Computed values

formula, symmetry, case, theory, result
periclase (magnesia), -, Al–vacancy complex (Al_Mg–V_O), r2SCAN meta-GGA, complex binding energy (energy cost of separating the pair) for (Al_Mg-V_O)³⁺ from Al_Mg¹⁺ + V_O²⁺ -0.78 eV; complex binding energy (energy cost of separating the pair) for (Al_Mg-V_O)²⁺ from Al_Mg¹⁺ + V_O¹⁺ -0.46 eV; complex binding energy (energy cost of separating the pair) for (Al_Mg-V_O)¹⁺ from Al_Mg¹⁺ + V_O⁰ 0.06 eV
cubic W₆Fe₆C(111) surface, Fd3̄m, "top layer 3 Fe, then Fe", r2SCAN meta-GGA, work function φ 3.86 eV
rhombohedral Al4C3, R-3m, "Ni on Al's site, site 6c at 0 0 0.29", r²SCAN with HSE06 band edges, number of singly occupied orbitals in the 0 charge state 3; number of singly occupied orbitals in the -1 charge state 2; number of singly occupied orbitals in the -2 charge state 1; number of singly occupied orbitals in the -3 charge state 0.00
wurtzite AlN, P63mc, Mo on Al's site, HSE06 hybrid DFT, ZPL energy for hole capture by the 0 charge state 3.75 eV; E_rel (h⁺ capture at q = 0) 0.73 eV; mean phonon energy of the q → q + 1 hole-capture transition with q = 0 79 meV; Huang–Rhys factor (lower bound) for hole capture in the 0 charge state 9.2; classical activation barrier to radiationless hole capture at a centre of charge 0 3.15 eV; PL peak position for radiative hole capture by the 0 charge state 3.02 eV